With r2SCAN+rVV10, we obtain for CdIn$_{6}$Br$_{8}$ (R$\bar{3}$, No. 148) a nearest neighbours (Cd–Br) of 2.77 Å and a nearest neighbours (In–Br) of 3.02 Å.